First-principles data

F adsorbed on Al-terminated NiAl(100), 7 F adatoms per cell (10.6 nm⁻²), the most weakly bound one in its preferred site while the rest remain adsorbed / rev-vdW-DF2 (remark: metastable, as a structure with a displaced host atom lies lower) / height of F relative to the top atomic plane of the clean surface: 1.71 Å / distance from the fluorine atom to its nearest aluminum neighbor: 1.69 Å / d(F–F) to the nearest other atom of the adlayer: 3.09 Å / Bader charge on F: -0.84 e